First-principles data

| Compound | Space group | Theory | Atomic volume [Å3/atom] |
|---|---|---|---|
| NaTlO | C2/m | r2SCAN+rVV10 | 18.4 |